formula	system	functional	remark	transition-state level, with the zero of energy at the separated reactants [eV]	energy barrier with respect to the adsorbed state [eV]	E_TS(inhibited) − E_TS(uninhibited), each at its best site [eV]	ΔE_rxn (separated reactants → adsorbed products) [eV]	E(separated products) − E(separated reactants) [eV]
non-crystalline SiO₂ with 4.1 surface OH groups per square nanometer	reaction Mo(CO)6 → Mo(CO)5* + CO at a full inhibitor layer of butyl(dimethylamino)dimethylsilane (bound by SiMe2(nBu)(NMe2) + H* → SiC6H15* + C2H7N; 2.1 per nm²), less one molecule per cell,, 1.45 nm² supercell	ωB97M-V//r²SCAN+rVV10	not checked against measurements; one patch of a glass that a learned potential made; the slab has a lower form	0.69	1.29	0.48	0.21	0.43